Simulation summary

1. amorphous SiO₂ surface with an OH density of 4.1 nm⁻², reaction Mo(CO)6 → Mo(CO)5* + CO at a full inhibitor layer of 2,2,6,6-tetramethyl-3,5-heptanedione (enol) (bound by Hthd + OH* → C11H19O2* + H2O; 1.4 per nm²), 10 Pa gas pressure, 1.45 nm² cell: transition-state theory on optB88-vdW//r2SCAN+rVV10 (remark: not checked against measurements; an unconfirmed saddle; one patch of a glass that a learned potential made; the reference layer relaxed to a lower form; the slab has a lower form; with estimated vibrations) Arrhenius activation energy referenced to the adsorbed state at 250 °C 1.78 eV, log10 of the rate constant from the adsorbed state in s⁻¹ at 250 °C -5.0, log10(k_rev/s⁻¹) at 250 °C 6.4, log10 of the probability of reaction per gas-surface collision at 250 °C -15.2
2. pristine (100) surface of TiN, reaction TiCl4 → TiCl3* + Cl* at a full inhibitor layer of bis(dimethylamino)dimethylsilane (bound by SiMe2(NMe2)2 → SiC4H12N* + C2H6N*; 1.1 per nm²), less one molecule per cell,, 10 Pa gas pressure, 1.78 nm² cell: transition-state theory on rev-vdW-DF2//r2SCAN+rVV10 (remark: not checked against measurements; its electronic state is in doubt; with estimated vibrations) Arrhenius activation energy referenced to the adsorbed state at 250 °C 1.23 eV, log10 of the rate constant from the adsorbed state in s⁻¹ at 250 °C 1.2, log10(k_rev/s⁻¹) at 250 °C 10.4, log10 of forward reaction events per site per second at 250 °C, disregarding the reverse reaction 1.2
3. amorphous Si3N4 with 4.3 NH2 and 4.3 NH per nm², reaction N-H* + LaCp3 → N-La(C5H5)2* + CpH (LaCp3 = tris(cyclopentadienyl)lanthanum), 1.16 nm² cell, gas at 10 Pa: transition-state theory on r2SCAN+rVV10 (remark: this method missed its lab check on sticking probabilities; crowded by its periodic images; its edge-sharing tetrahedra may be unusually reactive; one patch of a glass that a learned potential made; the slab has a lower form) Arrhenius activation energy referenced to the adsorbed state at 250 °C 0.89 eV, log10 of the pre-exponential factor for the reaction from the adsorbed state in s⁻¹ at 250 °C 13.3, log10 of the rate constant from the adsorbed state in s⁻¹ at 250 °C 4.7, log10(k_rev/s⁻¹) at 250 °C 10.3, log10 of the probability of reaction per gas-surface collision at 250 °C -0.4
4. amorphous HfO₂ surface with an OH density of 6.7 nm⁻², reaction O-H* + Hf(NEtMe)4 → O-Hf(NEtMe)3* + HNEtMe (Hf(NEtMe)4 = tetrakis(ethylmethylamido)hafnium) at a full inhibitor layer of trimethoxy(propyl)silane (bound by Si(nPr)(OMe)3 + H* → SiC5H13O2* + CH4O; 2.5 per nm²), less one molecule per cell,, 10 Pa gas pressure, 1.19 nm² cell: transition-state theory on ωB97M-V//r2SCAN+rVV10 (remark: not checked against measurements; crowded by its periodic images; one patch of a glass that a learned potential made; with estimated vibrations) Arrhenius activation energy referenced to the adsorbed state at 250 °C 1.19 eV, log10 of the rate constant from the adsorbed state in s⁻¹ at 250 °C -1.3
5. bare ruthenium(0001), reaction HfCpCl3 → C5H4Cl3Hf* + H* (by C-H scission; HfCpCl3 = trichloro(cyclopentadienyl)hafnium) at a full inhibitor layer of bis(dimethylamino)dimethylsilane (bound by SiMe2(NMe2)2 → SiC6H17N2* + ½ H2; 1.9 per nm²), 10 Pa gas pressure, 1.57 nm² cell: transition-state theory on rev-vdW-DF2//r2SCAN+rVV10 (remark: not checked against measurements; the inhibitors move aside, over an unknown barrier; with estimated vibrations) Arrhenius activation energy referenced to the adsorbed state at 250 °C 1.17 eV, log10 of the rate constant from the adsorbed state in s⁻¹ at 250 °C 0.8, log10(k_rev/s⁻¹) at 250 °C -0.7, log10 of the probability of reaction per gas-surface collision at 250 °C -13.1
6. bare molybdenum(110), reaction Ru(EtCp)2 → C14H17Ru* + H* (by C-H scission; Ru(EtCp)2 = bis(ethylcyclopentadienyl)ruthenium) at a full inhibitor layer of butanal (bound by butanal → C4H7O* + ½ H2; 5.9 per nm²), 10 Pa gas pressure, 1.54 nm² cell: transition-state theory on r2SCAN+rVV10 (remark: not checked against measurements; a higher saddle may lie on the way; the inhibitors move aside, over an unknown barrier; with estimated vibrations) Arrhenius activation energy referenced to the adsorbed state at 250 °C 2.58 eV, log10 of the pre-exponential factor for the reaction from the adsorbed state in s⁻¹ at 250 °C 12.9, log10 of the rate constant from the adsorbed state in s⁻¹ at 250 °C -11.9, log10(k_rev/s⁻¹) at 250 °C 6.6, log10 of the probability of reaction per gas-surface collision at 250 °C -25.3
7. model native oxide of Cu: Cu₂O(100), bridging OH coverage 5.6 per nm², reaction O-H* + HfCl4 → O-HfCl3* + HCl at a full inhibitor layer of butanethiol (bound by BuSH + OH* → C4H9S* + H2O; 5.6 per nm²), less one molecule per cell,, 10 Pa gas pressure, 1.43 nm² cell: transition-state theory on optB88-vdW//r2SCAN+rVV10 (remark: not checked against measurements; with estimated vibrations) Arrhenius activation energy referenced to the adsorbed state at 250 °C 1.13 eV, log10 of the rate constant from the adsorbed state in s⁻¹ at 250 °C 1.3, log10(k_rev/s⁻¹) at 250 °C 11.3, log10 of the probability of reaction per gas-surface collision at 250 °C -11.0
8. bare tungsten(110), reaction Mo(CO)6 → Mo(CO)5* + CO* at a full inhibitor layer of 1-hexyne (bound by BuCCH → C6H9* + ½ H2; 5.4 per nm²), less one molecule per cell,, 10 Pa gas pressure, 1.48 nm² cell: transition-state theory on rev-vdW-DF2//r2SCAN+rVV10 (remark: not checked against measurements; a structure isn't fully relaxed; an upper limit; from a constrained structure, not a true saddle; its electronic state is in doubt; other bonds change too; the top may be a constrained point on the way into the layer; the true top may be higher; with estimated vibrations) Arrhenius activation energy referenced to the adsorbed state at 250 °C 1.98 eV, log10 of the rate constant from the adsorbed state in s⁻¹ at 250 °C -9.1
9. bare copper(111), reaction [C2H5O]* + Hf(NMe2)4 → NMe2* + [C2H5O]Hf(NMe2)3 (Hf(NMe2)4 = tetrakis(dimethylamido)hafnium) at a full inhibitor layer of ethanol (bound by EtOH → C2H5O* + ½ H2; 4.7 per nm²), 10 Pa gas pressure, 1.48 nm² cell: transition-state theory on r2SCAN+rVV10 (remark: not checked against measurements; from a constrained structure, not a true saddle; with estimated vibrations) Arrhenius activation energy referenced to the adsorbed state at 250 °C 0.55 eV, log10 of the pre-exponential factor for the reaction from the adsorbed state in s⁻¹ at 250 °C 9.9, log10 of the rate constant from the adsorbed state in s⁻¹ at 250 °C 4.6, log10 of the probability of reaction per gas-surface collision at 250 °C -9.4
10. amorphous TiO₂ surface with an OH density of 4.1 nm⁻², reaction O-[C3H9Si]* + Hf(NMe2)4 → O-Hf(NMe2)3* + [C3H9Si]NMe2 (Hf(NMe2)4 = tetrakis(dimethylamido)hafnium) at a full inhibitor layer of (dimethylamino)trimethylsilane (bound by SiMe3(NMe2) + H* → SiC3H9* + C2H7N; 3.4 per nm²), 10 Pa gas pressure, 1.46 nm² cell: transition-state theory on optB88-vdW//r2SCAN+rVV10 (remark: not checked against measurements; from a constrained structure, not a true saddle; one patch of a glass that a learned potential made; with estimated vibrations) Arrhenius activation energy referenced to the adsorbed state at 250 °C 1.47 eV, log10 of the rate constant from the adsorbed state in s⁻¹ at 250 °C -4.9, log10(k_rev/s⁻¹) at 250 °C 2.2, log10 of the probability of reaction per gas-surface collision at 250 °C -16.6